Calculations on MnGe2SSe2 (space group Imm2, #44) with r2SCAN meta-GGA yield a volume of 21 Å³ per atom.
With r²SCAN+D3(BJ), we obtain for C10H10O4Se2 (space group P-1, #2) an energy of formation of -0.4 eV per atom.
Calculations on Ir2PtMn (space group Pmmm, #47) with MACE-MPA-0 (machine-learned potential) yield an energy of formation of -0.1 eV per atom.
Calculations on C8H7BrO2Ru (space group P-1, #2) with HSE06+D3(BJ) yield a computed band gap of 3.7 eV.
With r2SCAN meta-GGA, we obtain for NpRh2Ge2 (space group I4/mmm, #139) ((110) plane strained biaxially by +1%) a density of states within about 0.2 eV of the Fermi level of 0.551 states/eV per atom, a spin polarisation near the Fermi level of 22.62 % and a largest spin moment on one atom of 3.917 μB.
With PET-MAD-S 1.6 (machine-learned potential), we obtain for La4Ag5Au (space group Amm2) a bulk modulus of 54 GPa.
With SevenNet-l3i5+D3(BJ) (machine-learned potential), we obtain for ZnSc2GeO6 (space group P-3m1, #164) an energy of formation of -2.3 eV per atom.
With TASK, we obtain for Pb2CdSnTe4 (space group R3m, #160) a mean electron mass of 0.15 electron masses.